ZnBa2Si3 (#69), neutral silicon-site vacancy (site 2 of 2), 24-atom supercell, referenced to the pure elements; MACE-MPA-0 (machine-learned potential); formation enthalpy 1.50 eV